{"compound": "PdRhRu12", "space_group": "P2/m, #10", "method": "DFT-LDA", "remark": "doubtful: it includes the strain energy of another functional's geometry", "formation energy referenced to the R-3m phases of PdRu6 and RhRu6 [meV per atom]": 7.374}